Computed values

crystal & case & functional & remark & result \\
\hline
the gas-phase protolysis AlCl3 + HBr → AlBrCl2 + HCl & - & transition-state theory with Eckart tunneling on ωB97M-V//ωB97X-D3(BJ) & this method missed its lab check on rates; overstated, as the saddle lies below the reactants & base-10 logarithm of the high-pressure-limit probability of reaction per collision at 100 °C -2.8; base-10 logarithm of the high-pressure-limit probability of reaction per collision at 200 °C -3.0; base-10 logarithm of the high-pressure-limit probability of reaction per collision at 300 °C -3.0; base-10 logarithm of the high-pressure-limit probability of reaction per collision at 400 °C -3.1 \\
the gas-phase ligand exchange WH2(CH3)4 + SiH4 → WH3(CH3)3 + SiH3CH3 & - & transition-state theory with Eckart tunneling on ωB97M-V//ωB97X-D3(BJ) & not checked against measurements; part of the path wasn't followed, so the barrier may be higher & base-10 logarithm of the high-pressure-limit probability of reaction per collision at 100 °C -11.8; base-10 logarithm of the high-pressure-limit probability of reaction per collision at 200 °C -10.5; base-10 logarithm of the high-pressure-limit probability of reaction per collision at 300 °C -9.6; base-10 logarithm of the high-pressure-limit probability of reaction per collision at 400 °C -9.0 \\
the gas-phase protolysis In(CH3)3 + (CH3)2NNH2 → In(CH3N(CH3)NH)(CH3)2 + CH4 & - & transition-state theory with Eckart tunneling on ωB97M-V//ωB97X-D3(BJ) & this method missed its lab check on rates & base-10 logarithm of the high-pressure-limit probability of reaction per collision at 100 °C -14.4; base-10 logarithm of the high-pressure-limit probability of reaction per collision at 200 °C -12.8; base-10 logarithm of the high-pressure-limit probability of reaction per collision at 300 °C -11.7; base-10 logarithm of the high-pressure-limit probability of reaction per collision at 400 °C -10.9 \\
gas-phase abstraction Ti(N(CH3)2)2Cl2 + SiH3 → Ti(N(CH3)2)2Cl + SiH3Cl & - & transition-state theory with Eckart tunneling on ωB97M-V//ωB97X-D3(BJ) & not checked against measurements; overstated, as the saddle lies below the reactants & base-10 logarithm of the high-pressure-limit probability of reaction per collision at 100 °C -5.6; base-10 logarithm of the high-pressure-limit probability of reaction per collision at 200 °C -5.6; base-10 logarithm of the high-pressure-limit probability of reaction per collision at 300 °C -5.5; base-10 logarithm of the high-pressure-limit probability of reaction per collision at 400 °C -5.5 \\
gas-phase ligand swap Ti(CH$_{3}$CH(CH$_{3}$)O)4 + SiH$_{2}$Cl$_{2}$ → Ti(CH$_{3}$CH(CH$_{3}$)O)3Cl + SiH$_{2}$ClOCH(CH$_{3}$)$_{2}$ & - & transition-state theory with Eckart tunneling on ωB97M-V//ωB97X-D3(BJ) & not checked against measurements; overstated, as the saddle lies below the reactants & base-10 logarithm of the high-pressure-limit probability of reaction per collision at 100 °C -7.3; base-10 logarithm of the high-pressure-limit probability of reaction per collision at 200 °C -7.2; base-10 logarithm of the high-pressure-limit probability of reaction per collision at 300 °C -7.1; base-10 logarithm of the high-pressure-limit probability of reaction per collision at 400 °C -7.1 \\
gas-phase conversion of GeHF$_{3}$ to GeF$_{4}$ via protonolysis by HF with release of H$_{2}$ & - & transition-state theory with Eckart tunneling on ωB97M-V//ωB97X-D3(BJ) & this method missed its lab check on rates & base-10 logarithm of the high-pressure-limit probability of reaction per collision at 100 °C -24.8; base-10 logarithm of the high-pressure-limit probability of reaction per collision at 200 °C -20.4; base-10 logarithm of the high-pressure-limit probability of reaction per collision at 300 °C -17.5; base-10 logarithm of the high-pressure-limit probability of reaction per collision at 400 °C -15.4 \\
gas-phase conversion of AlF$_{3}$ to AlBrF$_{2}$ via protonolysis by HBr with release of HF & - & transition-state theory with Eckart tunneling on ωB97M-V//ωB97X-D3(BJ) & this method missed its lab check on rates; overstated, as the saddle lies below the reactants & base-10 logarithm of the high-pressure-limit probability of reaction per collision at 100 °C -3.0; base-10 logarithm of the high-pressure-limit probability of reaction per collision at 200 °C -2.3; base-10 logarithm of the high-pressure-limit probability of reaction per collision at 300 °C -2.1; base-10 logarithm of the high-pressure-limit probability of reaction per collision at 400 °C -2.2 \\
gas-phase conversion of Al(CH$_{3}$O)(CH$_{3}$)Cl to Al(CH$_{3}$O)$_{2}$Cl via protonolysis by CH$_{3}$OH with release of CH$_{4}$ & - & transition-state theory with Eckart tunneling on ωB97M-V//ωB97X-D3(BJ) & this method missed its lab check on rates; overstated, as the saddle lies below the reactants & base-10 logarithm of the high-pressure-limit probability of reaction per collision at 100 °C -4.0; base-10 logarithm of the high-pressure-limit probability of reaction per collision at 200 °C -4.3; base-10 logarithm of the high-pressure-limit probability of reaction per collision at 300 °C -4.5; base-10 logarithm of the high-pressure-limit probability of reaction per collision at 400 °C -4.6 \\
gas-phase protolysis Ta((CH3)3CN)(N(CH3)2)3 + (CH3)3CNH2 → Ta((CH3)3CNH)((CH3)3CN)(N(CH3)2)2 + HN(CH3)2 & - & transition-state theory with Eckart tunneling on ωB97M-V//ωB97X-D3(BJ) & this method missed its lab check on rates & base-10 logarithm of the high-pressure-limit probability of reaction per collision at 100 °C -8.3; base-10 logarithm of the high-pressure-limit probability of reaction per collision at 200 °C -8.0; base-10 logarithm of the high-pressure-limit probability of reaction per collision at 300 °C -7.8; base-10 logarithm of the high-pressure-limit probability of reaction per collision at 400 °C -7.7 \\
gas-phase conversion of InF$_{3}$ to In(SiHCl$_{2}$)F$_{2}$ via silylation by SiH$_{2}$Cl$_{2}$ with release of HF & - & transition-state theory with Eckart tunneling on ωB97M-V//ωB97X-D3(BJ) & not checked against measurements & base-10 logarithm of the high-pressure-limit probability of reaction per collision at 100 °C -16.9; base-10 logarithm of the high-pressure-limit probability of reaction per collision at 200 °C -14.3; base-10 logarithm of the high-pressure-limit probability of reaction per collision at 300 °C -12.6; base-10 logarithm of the high-pressure-limit probability of reaction per collision at 400 °C -11.4 \\
the gas-phase oxygen transfer Cu(acac) + N2O → CuO(acac) + N2 & acac: acetylacetonate & transition-state theory with Eckart tunneling on ωB97M-V//ωB97X-D3(BJ) & this method missed its lab check on rates; needs a change of spin, so may be far slower; a path in another spin may be far faster; a far lower saddle may exist & log10 reaction probability per collision (100 °C, triplet channel, high-pressure limit) -22.5; log10 reaction probability per collision (200 °C, triplet channel, high-pressure limit) -18.6; log10 reaction probability per collision (300 °C, triplet channel, high-pressure limit) -16.1; log10 reaction probability per collision (400 °C, triplet channel, high-pressure limit) -14.3 \\